Calculated properties

With ωB97M-V//ωB97X-D3(BJ), we obtain for HfCl2(NH2)⁻(g) → HfCl2⁻(g) + NH2(g) (remark: not checked against measurements) a dissociation energy at 0 K of 4.11 eV.
Calculations on the BHBr⁺ + Br dissociation pathway of isolated BHBr2⁺ with ωB97M-V//ωB97X-D3(BJ) (remark: not checked against measurements) yield a dissociation energy at 0 K of 1.24 eV.
With ωB97M-V//ωB97X-D3(BJ), we obtain for the gas-phase dissociation SiCl(OMe)2⁺ → Si(OMe)2⁺ + Cl (remark: not checked against measurements) a dissociation energy at 0 K of 4.64 eV.
With ωB97M-V//ωB97X-D3(BJ), we obtain for the gas-phase dissociation dmamp⁺ (rearranged) → (CH3)2NCH2C(CH3)2 + O⁺ (parent molecule: 1-dimethylamino-2-methyl-2-propoxyl radical) (remark: not checked against measurements; unsure, as CCSD(T) disagrees) a dissociation energy at 0 K of 13.10 eV.
Calculations on the gas-phase dissociation n-C3F7I⁻ → CF2ICF2 + CF3⁻ (parent molecule: heptafluoro-1-iodopropane) with ωB97M-V//ωB97X-D3(BJ) (remark: not checked against measurements) yield a dissociation energy at 0 K of 3.53 eV.
With ωB97M-V//ωB97X-D3(BJ), we obtain for the gas-phase dissociation InMeCl⁻ → InCl + CH3⁻ (remark: not checked against measurements) a dissociation energy at 0 K of 2.67 eV.
With ωB97M-V//ωB97X-D3(BJ), we obtain for the gas-phase dissociation SeCl(OEt)⁺ → SeCl + OEt⁺ (rearranged) (remark: not checked against measurements) a dissociation energy at 0 K of -0.03 eV.
Calculations on the gas-phase dissociation ZnMe(SiCl3)⁺ → ZnMe⁺ + SiCl3 with ωB97M-V//ωB97X-D3(BJ) (remark: not checked against measurements) yield a dissociation energy at 0 K of 1.43 eV.
With ωB97M-V//ωB97X-D3(BJ), we obtain for the gas-phase dissociation ZnF(acac)⁺ → Zn(acac) + F⁺ (acac: acetylacetonato) (remark: not checked against measurements) a dissociation energy at 0 K of 13.95 eV.
Calculations on the gas-phase dissociation NbBr4⁻ → NbBr3 + Br⁻ with ωB97M-V//ωB97X-D3(BJ) (remark: not checked against measurements) yield a dissociation energy at 0 K of 3.01 eV.
With ωB97M-V//ωB97X-D3(BJ), we obtain for the gas-phase dissociation GaH2(NMe2)⁺ → GaH(NMe2) + H⁺ (remark: not checked against measurements) a dissociation energy at 0 K of 9.07 eV.
With ωB97M-V//ωB97X-D3(BJ), we obtain for the F⁻ + Sn(OH)2 dissociation channel of isolated SnF(OH)2⁻ (remark: not checked against measurements) a dissociation energy at 0 K of 2.89 eV.
Calculations on the gas-phase dissociation BCl2(NH2)⁻ → BCl2 + NH2⁻ with ωB97M-V//ωB97X-D3(BJ) (remark: not checked against measurements; the ion is at best metastable; a dipole-bound anion wouldn't show in this basis) yield a dissociation energy at 0 K of 4.47 eV.
With ωB97M-V//ωB97X-D3(BJ), we obtain for SiF(OH)2⁺ → SiF(OH)⁺ + OH (gas phase) (remark: not checked against measurements) a dissociation energy at 0 K of 5.79 eV.
With ωB97M-V//ωB97X-D3(BJ), we obtain for the gas-phase dissociation AlCl2(dmp)⁻ → AlCl2⁻ + dmp (dmp: 3-dimethylaminopropyl) (remark: not checked against measurements; the ion is at best metastable; a dipole-bound anion wouldn't show in this basis) a dissociation energy at 0 K of 1.76 eV.
Calculations on the gas-phase dissociation GeCl3(NHMe)⁺ → GeCl2(NHMe) + Cl⁺ with ωB97M-V//ωB97X-D3(BJ) (remark: not checked against measurements) yield a dissociation energy at 0 K of 7.77 eV.